First-principles data

## tetragonal Sc2ZrZnN (No. 123)
HSE06 results
remark: doubtful: it includes the strain energy of another functional's geometry
formation energy: -1.02 eV/atom

## InGaAsP (P-4m2)
PBEsol results
formation energy: -0.25 eV/atom